Calculated properties

We ran r2SCAN on Ti2Al (P6_3/mmc, #194) and found that its bulk modulus K is 123 GPa. When HfTiS4 (C2/c, #15) is calculated with HSE06 (remark: doubtful: it includes the strain energy of another functional's geometry), the enthalpy of formation is -1.6 eV per atom. We ran PBEsol on ZnCd4SSeTe3 (Cm, #8) and found that its computed band gap is 0.4 eV. We ran PBEsol+D3 on MgHgZnCdTe4 (Cm, #8) ((010) plane strained biaxially by -2%) and found that its atomic volume is 32 Å^3/atom. We ran vdW-DF2 on Cu2TeI5Br (P1) and found that its atomic volume is 39 Å^3/atom. When η-Mn3N2 (I4/mmm) (+3% biaxial strain in the (001) plane) is calculated with r2SCAN+rVV10, the computed band gap is 0.0 eV. When B4PAsSb2 (R3m, #160) is calculated with r2SCAN, the enthalpy of formation is 0.1 eV per atom. We ran HSE06 on La3Zn2Ge (P4/mmm) and found that its electronic density of states near the Fermi level (within about 0.2 eV) is 0.809 states/eV per atom. When GaBr2Cl (P1, #1) is calculated with r2SCAN+D3(BJ), the atomic volume is 26 Å^3/atom. When PdPtNi2GeSi (P4mm, #99) (uniaxial strain ε = -2.4% along [110]) is calculated with HSE06, the atomic volume is 13 Å^3/atom. We ran r2SCAN on Rh4Ni (I4/m, #87) (pressure: 5 GPa) and found that its lattice parameter a is 5.891 Å, its lattice parameter c is 3.719 Å, its mass density is 12.10 g cm⁻³, its ⟨dNN⟩ is 2.616 Å, its distance from nickel to the closest atom in its first coordination shell is 2.626 Å and its maximum distance from Ni to its first-shell neighbors is 2.631 Å. We ran PBEsol on Cs2HgGeSe4 (I-42m, #121) and found that its harmonic mean of the directional hole effective masses is 0.611 m_0, its Voigt–Reuss–Hill shear modulus is 8.76 GPa, its modulus of elasticity (Hill average) is 23.06 GPa, its C11 is 33.98 GPa and its C12 is 11.86 GPa. We ran PET-OMAD-S (machine-learned potential) on CsLi2TeCl (I4mm) and found that its atomic volume is 28 Å^3/atom. When Ba2SrNa (Cmmm, #65) (constrained to the Ba2SrCa lattice) is calculated with rSCAN, the electronic density of states near the Fermi level (within about 0.2 eV) is 1.255 states/eV per atom. We ran HSE06 on Na2YAgI5Br (P1, #1) and found that its atomic volume is 39 Å^3/atom. When Ga2CO (P-4m2, #115) is calculated with PBEsol, the lowest optical phonon frequency at Γ (imaginary shown as negative) is 170.2 1/cm, the orientation-averaged phonon thermal conductivity at room temperature is 28.92 W/m·K, the lattice thermal conductivity κ⊥ (normal to c) at room temperature is 32.75 W/m·K, the lattice contribution to the c-axis thermal conductivity at room temperature is 21.27 W/m·K and the average κL at room temperature (isotopically pure) is 29.64 W/m·K.